Within r2SCAN meta-GGA, Na2Os4O7(SeO3)4 (No. 2) is found to have a net magnetic moment of 0.0 μB per atom.

K2ScTe3O12 (No. 166) was studied in HSE06 hybrid DFT, where its calculated gap of one spin equals 3.85 eV.

Within r2SCAN meta-GGA, Sr2AgAl4Si3 (No. 115) is found to have a unscreened plasma energy of free electrons of 4.26 eV, a least unscreened plasma energy over polarisations of 1.33 eV, a lowest plasmon of 13.48 eV, a sunlight absorbed by an opaque piece of 40 %, a daylight through a 10 nm film of 21 % and a width of hyperbolic range of 0.63 eV.

Ca3AgSi3 (No. 12) was studied in r2SCAN meta-GGA, where its absorption of a small sphere in water (400 to 700 nm) equals 11 μm²/μm³ and its absorption of a small sphere in water (700 to 1350 nm) equals 6.1 μm²/μm³.

Within r2SCAN meta-GGA, Pd8InAl2 (C2/m) is found to have a colour CIELAB (L*) of 81, a colour CIELAB (a*) of 0.00, a colour CIELAB (b*) of 5 and a colour CIELAB (C*) of 5.

Within r2SCAN meta-GGA, Hf2ZrP2 (No. 127) is found to have a bulk modulus of 150 GPa.

Within r2SCAN meta-GGA, SmRhBi (No. 62) is found to have a states at the Fermi level per eV per atom of its element (Sm 5d) of 0.52, a states at the Fermi level per eV per atom of its element (Rh 4d) of 0.62, a states at the Fermi level per eV per atom of its element (Bi 6s) of 0.030 and a states at the Fermi level per eV per atom of its element (Bi 6p) of 0.38.

Within r2SCAN meta-GGA, Sr2Ca5Sn3N2 (No. 65) is found to have an electrons per atom (filled shells, Sn 5s) of 1.7, a band centre from the Fermi level (filled shells, Sn 5s) of -7.13 eV, an electrons per atom (filled shells, Sn 5p) of 3.8, a band centre from the Fermi level (filled shells, Sn 5p) of -1.81 eV, an electrons per atom (filled shells, N 2p) of 4.9 and a band centre from the Fermi level (filled shells, N 2p) of -2.00 eV.

Within r2SCAN meta-GGA, ZrSe (No. 194) (remark: metallic, and in good metals electrons carry most of the heat) is found to have an electronic thermal conductivity by Wiedemann Franz at 300 K (PBEsol) of 27 W/(m K), a bulk over shear modulus of 1.76, a longitudinal sound speed of 5.56 km/s, a transverse sound speed of 3.16 km/s, a mean sound speed of 3.52 km/s, a Debye temperature of 386 K and a minimum lattice thermal conductivity of 0.90 W/(m K).

Within r²SCAN+rVV10, Ba2Cu2As3 (No. 63) is found to have a unscreened plasma energy of free electrons of 2.24 eV, a least unscreened plasma energy over polarisations of 0.95 eV, a lowest plasmon of 11.89 eV, a sunlight absorbed by an opaque piece of 63 %, a daylight through a 10 nm film of 40 % and a width of hyperbolic range of 0.00 eV.

CaRu2PN (Cmcm) was studied in r2SCAN meta-GGA, where its states at the Fermi level equals 0.34 per eV per atom.

C4H7NO6P2S2 (No. 2) was studied in r²SCAN+rVV10, where its hole mass (at 22° from the normal to the bc plane) equals 3.9 m_e, its hole mass (at 14° from [011]) equals 7.9 m_e and its hole mass (at 17° from [1−11]) equals 16 m_e.

Within r2SCAN meta-GGA, BaCu4Ga2 (No. 140) is found to have a field gradient Vzz (Ba) of 23.4 ×10²¹ V/m², a field gradient's asymmetry (Ba) of 0.00, a quadrupole coupling size (Ba) of 133 MHz, a highest NQR line (Ba) of 66.6 MHz, a field gradient Vzz (Cu) of -2.45 ×10²¹ V/m² and a field gradient's asymmetry (Cu) of 0.24.

Within r2SCAN meta-GGA, ZrTi2Co (No. 62) is found to have a quadrupole coupling size (Ti) of 32.8 MHz, a highest NQR line (Ti) of 6.74 MHz, a field gradient Vzz (Co) of -1.71 ×10²¹ V/m², a field gradient's asymmetry (Co) of 0.44, a quadrupole coupling size (Co) of 17.4 MHz and a highest NQR line (Co) of 3.66 MHz.

NiPtP (No. 11) was studied in r2SCAN meta-GGA, where its mean Bader charge (Ni) equals 0.27 e, its mean Bader charge (Pt) equals -0.26 e and its mean Bader charge (P) equals -0.01 e.

Within r2SCAN meta-GGA, Sr2Pd4Ga3Bi (No. 115) is found to have a states at the Fermi level per eV per atom of its element (Sr 4d) of 0.34, a states at the Fermi level per eV per atom of its element (Pd 4d) of 0.22, a states at the Fermi level per eV per atom of its element (Ga 4s) of 0.072, a states at the Fermi level per eV per atom of its element (Ga 4p) of 0.48, a states at the Fermi level per eV per atom of its element (Bi 6s) of 0.035 and a states at the Fermi level per eV per atom of its element (Bi 6p) of 0.48.

CsRbOsO4 (No. 82) was studied in r²SCAN+rVV10 shifted to the HSE06 gap, where its refractive index at 589 nm (across c) equals 1.89 and its refractive index at 589 nm (along c) equals 1.64.

Within r2SCAN meta-GGA, NiCuZn5 (P4/mmm) is found to have a formation energy of -0.1 eV per atom.

Within r2SCAN meta-GGA, ZrTi2GaC (No. 123) is found to have an electrons per atom (filled shells, Zr 4d) of 3.1, a band centre from the Fermi level (filled shells, Zr 4d) of -2.51 eV, an electrons per atom (filled shells, Ti 3d) of 2.8, a band centre from the Fermi level (filled shells, Ti 3d) of -2.05 eV, an electrons per atom (filled shells, Ga 4s) of 1.2 and a band centre from the Fermi level (filled shells, Ga 4s) of -6.88 eV.

Within r2SCAN meta-GGA, CrRh5Ir2 (No. 139) is found to have a mean Bader basin volume (Cr) of 9.7 Å³, a mean Bader basin volume (Rh) of 14.2 Å³ and a mean Bader basin volume (Ir) of 14.8 Å³.

CaLa3Ru (Pmmm) was studied in r2SCAN meta-GGA, where its resistivity times mean free path along worst axis equals 26.8 ×10⁻¹⁶ Ω m².

ordered Cs0.6Li0.4I (No. 44) was studied in r²SCAN+rVV10, where its mean electron effective mass equals 0.46 electron masses.

Within r2SCAN meta-GGA, ordered LaRh2Ge0.5Si1.5 (No. 115) is found to have a quadrupole coupling size (Ge) of 39.5 MHz and a highest NQR line (Ge) of 6.59 MHz.

Within r2SCAN meta-GGA, Ac2Sn2O7 (No. 227) is found to have a mean electron effective mass of 0.31 electron masses.

ordered Na0.5Li0.5TlTe (No. 72) was studied in r²SCAN+rVV10, where its formation energy equals -0.7 eV per atom.

BaMg2PdGa (No. 123) was studied in r2SCAN meta-GGA, where its volume equals 26 Å³ per atom.

CuPdCl6 (No. 12) was studied in r²SCAN+rVV10, where its electron mass within layers equals 4.0 m_e, its electron density of states mass equals 12 m_e, its effective density of conduction states at 300 K equals 1.1e+21 per cm³, its distance to the next conduction band of its spin equals 0.00 eV, its hole mass equals 1.7 m_e and its hole mass within layers equals 1.1 m_e.

Zr2TiIr2In3 (No. 38) was studied in r2SCAN meta-GGA, where its unscreened plasma energy of free electrons equals 2.64 eV, its least unscreened plasma energy over polarisations equals 1.74 eV, its lowest plasmon equals 14.09 eV, its plasmonic quality −ε1/ε2 at 633 nm equals 0.04, its sunlight absorbed by an opaque piece equals 40 % and its daylight through a 10 nm film equals 19 %.

C20H20N6O8Zn (No. 2) was studied in r²SCAN+rVV10, where its elastic constant (C44) equals 6.4 GPa, its elastic constant (C55) equals 24.5 GPa, its elastic constant (C66) equals 6.1 GPa, its elastic constant (C14) equals -5.6 GPa, its elastic constant (C15) equals 1.9 GPa and its elastic constant (C16) equals 2.1 GPa.

V4CrAl (No. 12) was studied in r2SCAN meta-GGA, where its shear modulus equals 77.3 GPa, its Young's modulus equals 191 GPa, its Poisson ratio equals 0.23, its density equals 5.74 g/cm³, its hydrostatic bulk modulus equals 119 GPa and its universal anisotropy index equals 0.22.

Within r2SCAN meta-GGA, CaCo2Ga2B (No. 123) is found to have a bulk modulus of 116 GPa.

Within r²SCAN+U+rVV10, Tl3In3CrBr8 (No. 12) is found to have a formation energy of -0.8 eV per atom.